Simulation summary

We ran SevenNet-l3i5 (machine-learned potential) on FeRh2In (space group P4/mmm) (at 12 GPa) and found that its volume is 14.4 Å³ per atom. We ran PET-MAD-S 1.6 (machine-learned potential) on Ti2MoZr6N3 (space group C2/m) (ε_[010] = -1%, uniaxial) and found that its lowest optical phonon at the zone centre (negative if imaginary) is 84.00 cm⁻¹. When AgGaGeSeS3 (space group P1) is calculated with DFT-LDA, the mean electron effective mass is 0.22 electron masses. When Ba2MnZn2As2O2 (space group I4/mmm) (+1% biaxial strain in (001), no Poisson relaxation) is calculated with HSE, the density of states within about 0.2 eV of the Fermi level is 0.029 states/eV per atom, the spin polarisation near the Fermi level is 54.14 %, the largest spin moment on one atom is 4.338 μB, the energy relative to the unstrained cell is 2.401 meV/atom and the mean in-plane stress, positive in tension is 1.913 GPa. When RbAgSi2 (space group P4/mmm) is calculated with SevenNet-0 (machine-learned potential) (remark: doubtful: it relaxed to a cell whose proportions differ from the given one's by over 8%), the formation energy is 0.60 eV per atom. We ran GGA-PBEsol on TaZnGe2 (space group P4/nmm) and found that its lowest optical phonon at the zone centre (negative if imaginary) is 42.97 cm⁻¹. When α-VIr (space group Cmmm) (ε_[010] = +2.4%, uniaxial) is calculated with PET-OMat-S (machine-learned potential) (remark: without LO-TO splitting), the highest zone-center phonon frequency is 297 cm⁻¹. When RbLiCdSeS (space group C2221) is calculated with HSE (remark: doubtful: it includes the strain energy of another functional's geometry), the energy of mixing from RbLiCdS2 and RbLiCdSe2 in the I-4m2 structure is 2.434 meV/atom. We ran HSE on Ir2Ga3 (space group P-3m1) and found that its formation energy is -0.49 eV per atom. We ran MACE-MPA-0 (machine-learned potential) on Zr3ScCd4 (space group I4mm) and found that its shear modulus (Hill average) is 29.18 GPa, its Young's modulus (Hill average) is 75.72 GPa, its elastic constant C11 is 86.26 GPa, its elastic constant C12 is 51.32 GPa, its elastic constant C13 is 50.75 GPa and its elastic constant C33 is 83.58 GPa. We ran MACE-MPA-0 (machine-learned potential) on CaRuCuSi2 (space group I-4m2) and found that its shear modulus (Hill average) is 50.27 GPa, its Young's modulus (Hill average) is 130.4 GPa, its elastic constant C11 is 157.4 GPa, its elastic constant C12 is 61.59 GPa, its elastic constant C13 is 90.30 GPa and its elastic constant C33 is 177.1 GPa. When ordered Ga0.5Al0.5P (space group P3m1) (sheared by +3.6% between the [1-100] and [0001] axes) is calculated with r²SCAN (remark: without LO-TO splitting), the highest zone-center phonon frequency is 445 cm⁻¹.